DFT results

Q: What does PBEsol give for MgZn2O3 in Cmc21 (Cmc21 order with 56% unlike pairs) (remark: doubtful: it includes the strain energy of another functional's geometry)?
A: The energy relative to the Cmc21 order with 33% unlike pairs is -2.668 meV/atom.